DFT results

r2SCAN+rVV10 predicts that rhombohedral Rb₃I₂ (space group R3̄m, No. 166) has a formation energy of -1.33 eV per atom.
HSE06 gives rhombohedral IrB₃S₃ (space group R3m, No. 160) a theoretical band gap of 2.59 eV.
r2SCAN gives cubic CsMgAlF₆ (space group F4̄3m, No. 216) a density of 3.94 g/cm³, an energy above competing phases of 214 meV/atom and a cohesive energy of 4.79 eV/atom.
r2SCAN predicts that LuCr2Si2 (space group I4/mmm) has a largest atomic moment of 2.73 μB, a magnetisation of 0.00 T, a size of the spin polarisation at Fermi level of 0.0 % and a lead of parallel spins over the best other order of -439 meV per magnetic atom.
r2SCAN+rVV10 gives tetragonal CsSnI₃ (space group P4/mbm, No. 127) a bulk modulus of 19 GPa.
r2SCAN predicts that rhombohedral Re₆Co₆Be (space group R3̄m, No. 166) has a formation energy of 0.01 eV per atom.
r2SCAN+rVV10 gives hexagonal LiBaAs (space group P6̄m2, No. 187) a net magnetic moment of 0.00 μB per atom.
r2SCAN gives ZnWTeO6 (space group P21212) a formation energy of -1.73 eV per atom.
r2SCAN+rVV10 gives tetragonal Eu₄P₂O (space group I4/mmm, No. 139) a formation energy of -1.85 eV per atom.
HSE06 gives BaMgO2 (space group P3121) a theoretical least direct gap of 4.82 eV.
r2SCAN+rVV10 gives tetragonal YAsTe (space group P4/nmm, No. 129) a density of 6.48 g/cm³, a cohesive energy of 4.65 eV/atom and a states at Fermi level of 0.316 per eV per atom.
an optimally tuned hybrid (PBE-based) predicts that double perovskite K₂LiInF₆ has a tuned share of exact exchange at short range of 42.2 % and a spread of the Wannier function that it's tuned on of 0.65 Å².